Calculated properties

Q: What does r²SCAN-D4//PBE0-D3(BJ) give for the gas-phase reaction ZrF3 → ZrF2 + F (remark: not checked against measurements; a ground state's spin is unsure)?
A: The bond dissociation enthalpy at 298 K is 670.2 kJ/mol.

Q: What does ωB97M(2)//PBE0-D3(BJ) give for the gas-phase reaction TeCl(SMe) → TeCl + SMe (remark: not checked against measurements; spin-orbit coupling is treated only roughly)?
A: The bond dissociation enthalpy at 298 K is 217.3 kJ/mol.

Q: What does r²SCAN-D4//PBE0-D3(BJ) give for the gas-phase reaction As(NEt2)3 → As(NEt2)2 + NEt2 (remark: not checked against measurements)?
A: The bond dissociation enthalpy at 298 K is 200.7 kJ/mol.

Q: What does ωB97M(2)//PBE0-D3(BJ) give for the gas-phase reaction AlCl3(NHMe2) → AlCl3 + HNMe2 (remark: this method missed its lab check)?
A: The bond dissociation enthalpy at 298 K is 183.2 kJ/mol.

Q: What does PBE0-D3(BJ) give for the gas-phase reaction PtCp2 → PtCp + Cp (remark: not checked against measurements)?
A: The bond dissociation enthalpy at 298 K is 325.2 kJ/mol and the reaction entropy at 298 K and 1 bar is 213 J/(mol K).

Task: estimate the r²SCAN-D4//PBE0-D3(BJ) result for the gas-phase reaction YCl2(OtBu) → YCl2 + OtBu (remark: not checked against measurements).
Answer: bond dissociation enthalpy at 298 K 479.6 kJ/mol

Q: What does ωB97M-V//PBE0-D3(BJ) give for the gas-phase reaction TiCl3(OSiH3) → TiCl3 + OSiH3 (remark: not checked against measurements; unsure, as CCSD(T) disagrees)?
A: The bond dissociation enthalpy at 298 K is 433.1 kJ/mol, the Gibbs energy of reaction at 298 K and 1 bar is 383 kJ/mol, the Gibbs energy of reaction at 500 K and 1 bar is 347 kJ/mol and the Gibbs energy of reaction at 700 K and 1 bar is 311 kJ/mol.

Task: estimate the ωB97M-V//PBE0-D3(BJ) result for the gas-phase reaction Ir(acac)(cod) → Ir(cod) + acac (acac: acetylacetonato, cod: 1,5-cyclooctadiene) (remark: not checked against measurements).
Answer: bond dissociation enthalpy at 298 K 491.7 kJ/mol, Gibbs energy of reaction at 298 K and 1 bar 423 kJ/mol, Gibbs energy of reaction at 500 K and 1 bar 375 kJ/mol and Gibbs energy of reaction at 700 K and 1 bar 327 kJ/mol

Task: estimate the r²SCAN-D4//PBE0-D3(BJ) result for the gas-phase reaction CH2Br2 → CH2Br + Br.
Answer: bond dissociation enthalpy at 298 K 256.3 kJ/mol

Task: estimate the r²SCAN-D4//PBE0-D3(BJ) result for the gas-phase reaction InCl2(OEt) → InCl(OEt) + Cl (remark: not checked against measurements).
Answer: bond dissociation enthalpy at 298 K 353.8 kJ/mol

Q: What does CCSD(T)//PBE0-D3(BJ) give for the gas-phase reaction InMe2(OMe) → InMe(OMe) + Me (remark: not checked against measurements)?
A: The bond dissociation enthalpy at 298 K is 260.1 kJ/mol.

Q: What does ωB97M(2)//PBE0-D3(BJ) give for the gas-phase reaction Ti(OMe)4(py) → Ti(OMe)4 + pyridine (py: pyridine) (remark: not checked against measurements)?
A: The bond dissociation enthalpy at 298 K is 55.8 kJ/mol.

Task: estimate the PBE0-D3(BJ) result for the gas-phase reaction SnF4(NCMe) → SnF4 + MeCN (NCMe: acetonitrile) (remark: not checked against measurements).
Answer: bond dissociation enthalpy at 298 K 70.2 kJ/mol and reaction entropy at 298 K and 1 bar 130 J/(mol K)

Task: estimate the CCSD(T)//PBE0-D3(BJ) result for the gas-phase reaction ZnMe(acac) → Zn(acac) + Me (acac: acetylacetonato) (remark: the same calculation in ωB97M-V missed its lab check).
Answer: bond dissociation enthalpy at 298 K 316.9 kJ/mol

Task: estimate the ωB97M-V//PBE0-D3(BJ) result for the gas-phase reaction Ga(GeH3)Cl2 → GaCl2 + GeH3 (remark: not checked against measurements).
Answer: bond dissociation enthalpy at 298 K 270.1 kJ/mol, Gibbs energy of reaction at 298 K and 1 bar 226 kJ/mol, Gibbs energy of reaction at 500 K and 1 bar 194 kJ/mol and Gibbs energy of reaction at 700 K and 1 bar 163 kJ/mol

Q: What does ωB97M(2)//PBE0-D3(BJ) give for the gas-phase reaction Zr(OMe)3(OEt) → Zr(OMe)3 + OEt (remark: not checked against measurements)?
A: The bond dissociation enthalpy at 298 K is 469.1 kJ/mol.

Task: estimate the CCSD(T)//PBE0-D3(BJ) result for the gas-phase reaction ZrMe2 → ZrMe + Me (remark: not checked against measurements; a ground state's spin is unsure).
Answer: bond dissociation enthalpy at 298 K 282.1 kJ/mol

Q: What does PBE0-D3(BJ) give for the gas-phase reaction SiH3(dmp) → SiH3 + dmp (dmp: 3-dimethylaminopropyl) (remark: not checked against measurements)?
A: The bond dissociation enthalpy at 298 K is 347.8 kJ/mol and the reaction entropy at 298 K and 1 bar is 192 J/(mol K).

Task: estimate the ωB97M-V//PBE0-D3(BJ) result for the gas-phase reaction SiCl3(NEtMe) → SiCl2(NEtMe) + Cl.
Answer: bond dissociation enthalpy at 298 K 468.7 kJ/mol, Gibbs energy of reaction at 298 K and 1 bar 426 kJ/mol, Gibbs energy of reaction at 500 K and 1 bar 397 kJ/mol and Gibbs energy of reaction at 700 K and 1 bar 368 kJ/mol

Task: estimate the ωB97M(2)//PBE0-D3(BJ) result for the gas-phase reaction HfF4(thf) → HfF4 + THF (thf: tetrahydrofuran) (remark: not checked against measurements).
Answer: bond dissociation enthalpy at 298 K 101.9 kJ/mol

Task: estimate the ωB97M(2)//PBE0-D3(BJ) result for the gas-phase reaction PI → P + I.
Answer: bond dissociation enthalpy at 298 K 201.8 kJ/mol

Q: What does ωB97M(2)//PBE0-D3(BJ) give for the gas-phase reaction AgCl(PMe3) → AgCl + PMe3 (remark: not checked against measurements)?
A: The bond dissociation enthalpy at 298 K is 184.2 kJ/mol.

Task: estimate the ωB97M-V//PBE0-D3(BJ) result for the gas-phase reaction Zr(CH2tBu)Cl3 → ZrCl3 + CH2tBu (remark: not checked against measurements).
Answer: bond dissociation enthalpy at 298 K 281.6 kJ/mol, Gibbs energy of reaction at 298 K and 1 bar 226 kJ/mol, Gibbs energy of reaction at 500 K and 1 bar 187 kJ/mol and Gibbs energy of reaction at 700 K and 1 bar 147 kJ/mol

Q: What does ωB97M(2)//PBE0-D3(BJ) give for the gas-phase reaction Mo(tBu)F5 → MoF5 + tBu?
A: The bond dissociation enthalpy at 298 K is 107.7 kJ/mol.